Within PET-MAD, by classical dynamics at 300 K, ScNi2Si2 (I4/mmm, no. 139) (temperature: 1600) is found to have a linear thermal expansion coefficient at 300 K from molecular dynamics with a universal interatomic potential of 13.1 10⁻⁶/K.